Computed values

Within r²SCAN, AlMnTa (0 1 0) (Cmcm, no. 63) is found to have an E_vac − EF of 4.4 eV.

Al3Ba2Li3K2As6 (P-4m2, no. 115) was studied in r²SCAN+rVV10, where its weighted surface energy of the Wulff shape equals 0.42 J/m^2, its proportion of the equilibrium particle surface occupied by the dominant facet type equals 64 %, its equilibrium crystal shape (ECS) flatness equals 3.81 and its particle elongation (Gibbs–Wulff construction) equals 1.

Within r²SCAN, InAcO3 (1 2 1) (Pnma, no. 62) is found to have a surface energy of 1.1 J/m^2.

Within HSE, Zr25O30SeS19 (I4, no. 79) is found to have a formation energy from the elements of -2.8 eV per atom.

SnGeF4 (P21, no. 4) was studied in HSE, where its calculated minimum direct band gap equals 5.17 eV and its calculated band gap including spin-orbit coupling equals 4.60 eV.

Within r²SCAN, Ga9Ni2Sc3 (Immm, no. 71) is found to have a mean formation energy of a set of vacancies of 0.56 eV.

Y2Cu2O2(OH)SeS (R-3m) was studied in r²SCAN+D4, where its ħω_p (minimum over directions) equals 0.01 eV, its highest Drude plasma frequency along any direction equals 2.59 eV, its ħω_p,a equals 2.59 eV, its ωp,b equals 2.59 eV, its plasma energy along the c direction equals 0.01 eV and its square root of the Fermi-surface average of v_F² equals 3.17 10⁵ m/s.

In15AuO24 (C2, no. 5) was studied in HSE, where its calculated VBM–CBM gap equals 2.2 eV.

VRbN2 (I-42d, no. 122) was studied in r²SCAN+rVV10, where its average volume per atom equals 17 A^3/atom.

Within r²SCAN+rVV10, Tl5Te3 (1 0 1) (I4/mcm, no. 140) is found to have a surface energy of 0.4 J/m^2.

Within r²SCAN, at 300 K with vibrations, Al2Ni3Mg3 (P4/mmm, no. 123) is found to have a r2SCAN volume at room temperature including vibrational effects of 14.99 A^3/atom.

Au4Y2Na (0 0 1) (I4/mmm, no. 139) was studied in r²SCAN, where its surface energy equals 0.5 J/m^2.

Al3SbTe3 (Pna21, no. 33) was studied in r²SCAN+rVV10, where its mass per unit volume equals 4.44 g/cm3, its decomposition energy (negative if stable) equals 16 meV atom⁻¹ and its energy of cohesion equals 3.49 eV per atom.

The (110) surface of LaBiGa2O6 (Cmc21) was studied in r²SCAN, where its surface energy equals 0.7 J/m^2.

TiIrO4 (Cmmm) was studied in r²SCAN, where its average volume per atom equals 11 A^3/atom.

SrCuSi (Immm) was studied in r²SCAN, where its mass per unit volume equals 4.38 g/cm3, its decomposition energy (negative if stable) equals 67 meV atom⁻¹, its energy of cohesion equals 3.80 eV per atom and its density of states at the Fermi energy equals 0.48 per eV per atom.

AuPdTi6 (Pm-3, no. 200) was studied in GGA-PBEsol, where its formation energy from the elements equals -0.4 eV per atom.

SnRu4Ta2Ge (1 1 3) (P4/mmm, no. 123) was studied in r²SCAN, where its E_vac − EF equals 4.2 eV.

Within r²SCAN, ScSeS (P21/c, no. 14) is found to have a formation energy from the elements of -1.5 eV per atom.

NbSCl (Pnnm, no. 58) was studied in HSE06+D3, where its calculated VBM–CBM gap equals 1.2 eV.

V2Nb4CrSiO20 (0 1 0) (P2, no. 3) was studied in r²SCAN+rVV10, where its ionization energy (IE) calculated with a semilocal XC functional equals 8.86 eV and its E_vac − E_CBM (semilocal DFT) equals 7.23 eV.

Within r²SCAN, orthorhombic indium tungstate is found to have a formation energy from the elements of -2.2 eV per atom.

W3Nb6CsSi18N36 (P-6m2, no. 187) was studied in r²SCAN (remark: the magnetic order is undecided), where its maximum local magnetic moment equals 0.21 μ_B, its saturation magnetization equals 0.01 T and its absolute spin polarisation at the Fermi level equals 64 %.

In3Hf2B2 (P-6m2, no. 187) was studied in r²SCAN, where its magnetic moment equals 0.0 μB per atom.